- rhombohedral Al2GaIn4P7 (space group #160), -2% uniaxial strain along [0001]: DFT-PBEsol mean ε_trans 0.479 %
- tetragonal GeScSbSe2Te2 (space group #119), +2.4% uniaxial strain along [001]: DFT-r2SCAN mean ε_trans -0.195 %